Computed values

We ran r²SCAN on Mn5Ga (#65) (+1% biaxial strain in the (001) plane) (remark: doubtful) and found that its N(E) within ~0.2 eV of EF is 0.846 states/eV per atom, its DOS spin polarization near EF is 22.76 % and its maximum local spin moment is 3.149 Bohr magnetons.

When Pd2S3 (R-3) is calculated with PET-OMAD-S (machine-learned potential), the volume is 17.9 Å3/atom.

We ran PBEsol+SOC on zincblende manganese monotelluride (+1.5% biaxial strain in the (111) plane) and found that its net spin moment is 2.44 μ_B/atom.

We ran GGA-PBEsol on Co5Cu3 (#166) (+1.5% biaxial strain in the (0001) plane) and found that its N(E) within ~0.2 eV of EF is 1.062 states/eV per atom, its DOS spin polarization near EF is -70.70 %, its maximum local spin moment is 1.724 Bohr magnetons, its strain-induced change in total energy is 5.333 meV atom⁻¹ and its ⟨σ∥⟩ (tension positive) is 6.340 GPa.